tetragonal La2In3 intermetallic [P4/mbm]
functional: r2SCAN
elastic constant (C11): 74.2 GPa
elastic constant (C12): 38.4 GPa
elastic constant (C13): 40.9 GPa
elastic constant (C33): 94.6 GPa
elastic constant (C44): 43.3 GPa
elastic constant (C66): 17.3 GPa

CuAu14Ga [Amm2]
functional: r2SCAN
states at the Fermi level: 0.30 per eV per atom

orthorhombic silver cobalt fluoride Ag2CoF4 [Pbca]
functional: r2SCAN+U shifted to the HSE06 gap
calculated onset above band gap: 0.95 eV
onset of direct absorption at 10 per μm: 4.64 eV
direct absorption at 589 nm: 0.00 per μm
efficiency of an ideal solar cell 0.5 μm thick by direct absorption: 3.5 %

orthorhombic Zr4BN2 [Cmcm]
functional: r2SCAN
mean interband ε2 from 800 to 2500 nm: 33

tetragonal Ho2Au2Sn intermetallic [P42/mnm]
functional: r2SCAN
electrons per atom (filled shells, Ho 5d): 2.2
band centre from the Fermi level (filled shells, Ho 5d): -2.93 eV
electrons per atom (filled shells, Au 5d): 9.5
band centre from the Fermi level (filled shells, Au 5d): -5.39 eV
electrons per atom (filled shells, Sn 5s): 1.5
band centre from the Fermi level (filled shells, Sn 5s): -7.54 eV

tetragonal Fe3Ni intermetallic [P4/mmm]
functional: r2SCAN
absorption of a small sphere in water (400 to 700 nm): 15 μm²/μm³
absorption of a small sphere in water (700 to 1350 nm): 5.5 μm²/μm³

tetragonal La2Au4Zn3Ga intermetallic [P-4m2]
functional: r2SCAN
elastic constant (C11): 141 GPa
elastic constant (C12): 54.9 GPa
elastic constant (C13): 92.0 GPa
elastic constant (C33): 117 GPa
elastic constant (C44): 19.0 GPa
elastic constant (C66): 0.8 GPa

triclinic BaAs2S4 [P1]
functional: r2SCAN+rVV10
electron effective mass: 1.10 electron masses

monoclinic MnCr2S4 (manganese thiochromite) [C2/m]
functional: r2SCAN
mean Bader charge (Mn): 1.29 e
mean Bader charge (Cr): 1.40 e
mean Bader charge (S): -1.02 e

cubic MgTiRhAl intermetallic [F-43m]
functional: r2SCAN
mean Bader charge (Mg): 1.54 e
mean Bader charge (Ti): 1.17 e
mean Bader charge (Rh): -3.38 e
mean Bader charge (Al): 0.67 e

Pt2ZnAl2 [P-3m1]
functional: r2SCAN
mean Bader charge (Pt): -2.34 e
mean Bader charge (Zn): 0.55 e
mean Bader charge (Al): 2.07 e

monoclinic CuC10N3H9Cl2 [C2]
functional: r2SCAN+rVV10
field gradient Vzz (Cu): -12.6 ×10²¹ V/m²
field gradient's asymmetry (Cu): 0.16
quadrupole coupling size (Cu): 67.1 MHz
highest NQR line (Cu): 33.7 MHz
field gradient Vzz (Cl): 12.1 ×10²¹ V/m²
field gradient's asymmetry (Cl): 0.16

Sr2CuZrS5 [Cmc21]
functional: r2SCAN
mean Bader basin volume (Sr): 18.2 Å³
mean Bader basin volume (Cu): 12.8 Å³
mean Bader basin volume (Zr): 12.6 Å³
mean Bader basin volume (S): 27.9 Å³

orthorhombic sodium vanadium oxide NaV2O5 [Pmmn]
functional: r2SCAN+U
gap slope with pressure: 16.9 meV/GPa
calculated gap slope with log volume: -0.65 eV
calculated least direct gap slope with log volume: -0.67 eV
log moment slope with log volume: 0.29
hydrostatic bulk modulus: 38.8 GPa

monoclinic thallium mercury gold telluride TlHgAuTe2 [P2/c]
functional: r2SCAN+rVV10
band centre from the Fermi level (filled shells, Au 5d): -4.07 eV
electrons per atom (filled shells, Te 5s): 1.9
band centre from the Fermi level (filled shells, Te 5s): -11.30 eV
electrons per atom (filled shells, Te 5p): 4.5
band centre from the Fermi level (filled shells, Te 5p): -2.65 eV

orthorhombic La12Ga5Sn intermetallic [Immm]
functional: r2SCAN
calculated band gap with spin-orbit coupling: 0.00 eV

tetragonal Ni2CuZn intermetallic [P4/mmm]
functional: r2SCAN
mean Bader charge (Ni): -0.13 e
mean Bader charge (Cu): -0.03 e
mean Bader charge (Zn): 0.30 e

cubic La3FeSn intermetallic [Pm-3m]
functional: r2SCAN
absorption of a small sphere in water (400 to 700 nm): 12 μm²/μm³
absorption of a small sphere in water (700 to 1350 nm): 5.3 μm²/μm³

tetragonal BaIn2Ga2 intermetallic [I4/mmm]
functional: r2SCAN
states at the Fermi level: 0.34 per eV per atom

BaPt2Ge2 [C2/c]
functional: r2SCAN
mean Bader charge (Ba): 1.37 e
mean Bader charge (Pt): -1.03 e
mean Bader charge (Ge): 0.34 e

monoclinic Ca2Au3Ga2 intermetallic [C2/m]
functional: r2SCAN
states at the Fermi level: 0.45 per eV per atom

monoclinic thallium copper palladium bromide TlCu2PdBr8 [P2/m]
functional: HSE06
sizes of the largest moments within atomic spheres (Cu): 0.33 μB
sizes of the largest moments within atomic spheres (Br): 0.13 μB

tetragonal Ba2IrSbN [P4/mmm]
functional: r2SCAN+rVV10
resistivity times mean free path along worst axis: 163 ×10⁻¹⁶ Ω m²

Ca8ZnIn2 [C2/m]
functional: r2SCAN
spin polarisation at Fermi level: -51 %

MgICl [C2/m]
functional: r2SCAN+rVV10
electron mass (along b): 0.37 m_e
electron mass (normal to the ab plane): 0.52 m_e
electron mass (along a): 1.0 m_e

orthorhombic VCoNiPt intermetallic [Pmmm]
functional: r2SCAN
plasma frequency: 4.17 eV
rms Fermi velocity: 3.44 ×10⁵ m/s
resistivity times mean free path: 11.0 ×10⁻¹⁶ Ω m²
lowest plasma frequency: 4.00 eV
highest plasma frequency: 4.27 eV
resistivity times mean free path along best axis: 10.3 ×10⁻¹⁶ Ω m²

orthorhombic rubidium magnesium indium oxide RbMgInO3 [Cmcm]
functional: r2SCAN
hole mass (along c): 1.7 m_e
hole mass (along a): 1.9 m_e
hole mass (along b): 7.8 m_e

tetragonal TiNiIrGa intermetallic [I-4m2]
functional: r2SCAN
volume: 13.4 Å³ per atom

orthorhombic Y2CoPtAl4 intermetallic [Amm2]
functional: r2SCAN
permittivity at 633 nm (ε1): -0.41
permittivity at 633 nm (ε2): 20

hexagonal cerium uranium chloride CeUCl6 [P-6]
functional: r2SCAN+U
sizes of spin moments (with spin-orbit coupling, Ce): 0.98 μB
sizes of spin moments (with spin-orbit coupling, U): 2.67 μB

Ba2AuAl6Si4 [R-3m]
functional: r2SCAN
wavelength (dip in reflectance): 720 nm
reflectance (dip in reflectance): 38 %

tetragonal MgZr4Zn intermetallic [P4/mmm]
functional: r2SCAN
unscreened plasma energy of free electrons: 3.36 eV
least unscreened plasma energy over polarisations: 2.72 eV
lowest plasmon: 15.10 eV
plasmonic quality −ε1/ε2 at 633 nm: 0.12
sunlight absorbed by an opaque piece: 41 %
daylight through a 10 nm film: 20 %